Simulation summary

MgZn$_7$Se$_8$ (space group F$\bar{4}$3m)
functional: r2SCAN
volumetric mass density: 4.99 g/cm^3
energy above the convex hull of competing phases: 9 meV per atom
energy of cohesion: 2.93 eV/atom

zinc blende MgSe
functional: r2SCAN
volumetric mass density: 3.26 g/cm^3
energy above the convex hull of competing phases: 5 meV per atom
energy of cohesion: 3.59 eV/atom
experimental value: MgSe (phase not stated): density = 4.21 g/cm³, cohesive energy = 662 kJ/mol, or 3.43 eV per atom (heats of formation)

Ca$_{26}$Pb(O$_2$)$_{27}$ (space group I4/mmm)
functional: r2SCAN
volumetric mass density: 3.58 g/cm^3
energy above the convex hull of competing phases: 107 meV per atom
energy of cohesion: 4.62 eV/atom

Sn$_3$SbTe$_6$ (space group P2$_1$/m)
functional: r2SCAN+rVV10
volumetric mass density: 6.26 g/cm^3
energy above the convex hull of competing phases: 60 meV per atom
energy of cohesion: 2.97 eV/atom
DOS at the Fermi level: 0.32 per eV per atom

B20 OsSi
functional: r2SCAN
volumetric mass density: 13.46 g/cm^3
energy above the convex hull of competing phases: -2 meV per atom
energy of cohesion: 6.73 eV/atom
experimental value: density = 13.71 g/cm³ (FeSi type)

rock-salt VC (space group Fm-3m)
functional: r2SCAN
volumetric mass density: 5.87 g/cm^3
energy of cohesion: 6.68 eV/atom
DOS at the Fermi level: 0.537 per eV per atom
experimental value: density = 5.8 g/cm³ (NaCl type, X-ray density), cohesive energy = 7.315 eV per atom (NaCl type)

PrAl₂Si₂ (space group #164)
functional: r2SCAN
volumetric mass density: 3.91 g/cm^3
energy above the convex hull of competing phases: 7 meV per atom
DOS at the Fermi level: 0.34 per eV per atom

Ni$_{17}$O$_4$(AsO$_6$)$_2$(AsO$_4$)$_4$ (space group P2/m)
functional: r2SCAN+U
volumetric mass density: 5.76 g/cm^3
energy above the convex hull of competing phases: -7 meV per atom